Computed values

## F atom transfer from adsorbed TaF3 to the Al-terminated Al3Ta(110) surface, leaving TaF2*
RPBE//rev-vdW-DF2 results
remark: this method puts whole depositions too far uphill
reaction energy with each species adsorbed separately: -0.01 eV

## tetragonal (P42/nmc) phase of Hf0.5Zr0.5O2 doped with In on 18.8% of cation sites, with 4.69% of the O sites vacant for charge compensation, zero pressure, one Hf13Zr13In6O61 SQS
r2SCAN+rVV10 results
remark: not checked against measurements; the tetragonal cell is distorted, and is tetragonal only on average; nearer to cubic than to tetragonal
direction-averaged optical permittivity: 4.81

## gas-phase reaction PdOBr⁻ → PdO + Br⁻
ωB97M-V//ωB97X-D3(BJ) results
remark: not checked against measurements
dissociation energy at 0 K: 2.39 eV

## one Pd adatom on unsupported pentagonal single-layer PdS2
r2SCAN+rVV10 results
remark: not checked against measurements
E_f(q = 0), μ_Pd = μ(fcc Pd): 1.71 eV
E_f (q = 0, S-rich): 2.35 eV
E_f (q = 0, Pd-rich): 1.71 eV

## Mg in place of one Al atom 4.2 Å below the Al/Ni-terminated NiAl(110) surface
rev-vdW-DF2 results
Mg height above the topmost atoms of the clean surface: -4.15 Å
Mg displacement from the ideal lattice site: 0.02 Å
nearest Mg–Ni separation: 2.56 Å
nearest Mg–Al separation: 2.87 Å
Bader charge on Mg: 1.50 e
maximal displacement magnitude among host atoms: 0.09 Å

## the gas-phase dissociative electron attachment e⁻ + AsH2(OEt) → AsH(OEt) + H⁻
B2GP-PLYP-D3(BJ)//ωB97X-D3(BJ) results
remark: not checked against measurements
thermodynamic energy threshold E_thr at 0 K: 2.39 eV

## initially bare rutile TiO2(110), after adsorbing 0.9 HF per nm², 1.15 nm² cell
r2SCAN+rVV10 results
remark: sensitive to the slab's thickness
mean net atomic charge (Bader) of added H with 1 O neighbours: 0.62 e
mean H-O bond length for added H bonded to 1 O: 0.965 Å

## C14 Laves phase MgZn2, structure optimized with r2SCAN
r2SCAN results
mean Fermi velocity v_F: 9.25 ×10⁵ m/s

## aqueous conversion of [VOCl2(H2O)3]⁺ (distorted octahedral, singlet) to [VOCl2(H2O)2]⁺ (square pyramidal, singlet), mass-balanced with liquid-phase water
PBE0-D3(BJ)/SMD//B3LYP-D4 with no outer waters results
remark: not checked against measurements
ΔG° at 25 °C: 13.4 kJ mol⁻¹

## product complex of the gas-phase reaction RuCp2 + Si(OH)(NH2)3 → Ru(OSi(NH2)3)Cp + CpH, singlet; second reactant: a molecular model of a silanol on nitride; surface modeled: silicon nitride
r2SCAN-D4//ωB97X-D3(BJ) results
remark: not checked against measurements
enthalpy relative to the separated reactants at 298 K: 103.3 kJ mol⁻¹

## β-Si3N4(0001) with 6.0 NH2 and 6.0 NH per nm², O atom (in C9H21O3Ti; bonded to C and Ti; one of 3 alike) of the adsorbed product of the step N-H* + Ti(OiPr)4 → N-Ti(OiPr)3* + iPrOH, coverage 0.67 per nm²
r2SCAN ΔSCF on r2SCAN+rVV10 geometries results
remark: its lab check passed, but had no case like this; the product may have lower forms
O 1s core-electron binding energy (CEBE) from the adsorbate-free substrate's vacuum level on a scale anchored to one measured line: 535.42 eV

## hydroxylated m-ZrO2(-111) slab carrying 4.5 bridging OH per nm², reaction O-[C3H9Si]* + Zr(NMe2)4 → O-Zr(NMe2)3* + [C3H9Si]NMe2 (Zr(NMe2)4 = tetrakis(dimethylamido)zirconium) at a full inhibitor layer of (dimethylamino)trimethylsilane (bound by SiMe3(NMe2) + H* → SiC3H9* + C2H7N; 3.0 per nm²), less one molecule per cell,, at a gas pressure of 10 Pa, in a 1.33 nm² simulation cell
transition-state theory on r2SCAN+rVV10 results
remark: not checked against measurements; from a constrained structure, not a true saddle; the top may be a constrained point on the way into the layer; with estimated vibrations
log10 of the net rate per site in s⁻¹ at 150 °C, ignoring competing reactions: -10.8
log10 of the net rate per site in s⁻¹ at 250 °C, ignoring competing reactions: -10.0
log10 of the net rate per site in s⁻¹ at 350 °C, ignoring competing reactions: -9.3